two-atom system of uncharged As and Tl in free space, energetically lowest electronic state obtained; scalar-relativistic r2SCAN; energy of the next electron configuration found above the lowest (0.35 Å apart): 0.10 eV; energy of the next electron configuration found above the lowest (0.45 Å apart): 0.66 eV; energy of the next electron configuration found above the lowest (0.5 Å apart): 0.31 eV; energy of the next electron configuration found above the lowest (0.6 Å apart): 0.63 eV; energy of the next electron configuration found above the lowest (1.8 Å apart): 0.80 eV; energy of the next electron configuration found above the lowest (2 Å apart): 0.05 eV
an isolated pair of neutral C and Rb atoms, lowest electronic state found; scalar-relativistic r2SCAN; energy of the next electron configuration found above the lowest (0.7 Å apart): 0.92 eV; energy of the next electron configuration found above the lowest (1.8 Å apart): 0.07 eV; energy of the next electron configuration found above the lowest (2 Å apart): 0.82 eV
an isolated pair of neutral Ar and Ca atoms, lowest electronic state found; scalar-relativistic r2SCAN; energy of the next electron configuration found above the lowest (0.2 Å apart): 0.08 eV; energy of the next electron configuration found above the lowest (0.25 Å apart): 0.10 eV; energy of the next electron configuration found above the lowest (0.3 Å apart): 0.52 eV; energy of the next electron configuration found above the lowest (0.35 Å apart): 0.55 eV; energy of the next electron configuration found above the lowest (0.5 Å apart): 0.50 eV; energy of the next electron configuration found above the lowest (0.7 Å apart): 0.51 eV
two-atom system of uncharged Ne and Lu in free space, energetically lowest electronic state obtained; scalar-relativistic r2SCAN; energy of the next electron configuration found above the lowest (1.3 Å apart): 0.68 eV; energy of the next electron configuration found above the lowest (1.4 Å apart): 0.64 eV; energy of the next electron configuration found above the lowest (1.5 Å apart): 0.59 eV; energy of the next electron configuration found above the lowest (1.6 Å apart): 0.52 eV; energy of the next electron configuration found above the lowest (1.8 Å apart): 0.34 eV; energy of the next electron configuration found above the lowest (2 Å apart): 0.16 eV